DFT results

## Ru (0001), bare, inhibitor layer of butyl(dimethylamino)dimethylsilane (bound by SiMe2(nBu)(NMe2) → SiC8H20N* + ½ H2), grafting density 0.6 molecules/nm², 1.57 nm² simulation cell
r²SCAN+rVV10 results
mean d(C-Ru) of the bonds to the surface: 2.31 Å
mean d(N-Ru) of the bonds to the surface: 2.30 Å
average Bader partial charge of the largest surface-bound fragment of a molecule: -0.32 e
dipole moment change per cell with respect to the uninhibited surface (positive end outward = positive): 0.95 e Å